- Mg10PbZn [P-62m]: PET-OMat-S (machine-learned potential) shear modulus (Hill average) 11.92 GPa, Young's modulus (Hill average) 32.03 GPa, elastic constant C11 52.48 GPa, elastic constant C12 28.44 GPa, elastic constant C13 23.68 GPa, elastic constant C33 51.25 GPa